Calculations on AlCl3 (R-3) with rev-vdW-DF2 yield an enthalpy of formation of -1.71 eV atom⁻¹. Experimentally, AlCl3 (CrCl3 type) has a formation enthalpy of -704 kJ/mol (298 K). Calculations on Ru$_{8}$VTa$_{5}$Sc$_{2}$ (#139) with GGA-PBEsol yield an enthalpy of formation of -0.42 eV atom⁻¹. With r²SCAN, we obtain for AlFe$_{3}$Y$_{2}$ (#194) an enthalpy of formation of -0.09 eV atom⁻¹. With PET-MAD-S 1.6 (machine-learned potential), we obtain for Sc6RuGe2 (P-62m) an enthalpy of formation of -0.69 eV atom⁻¹.